crystal, space group, system, theory, mean distance to the nearest neighbour [Å], distance between the film's outermost nuclei [Å], shortest distance between two atoms [Å]
WMoN2, P3m1, "(11-20) surface, 4.4 Å film", DFT-PBE, 1.970, 3.208, 1.928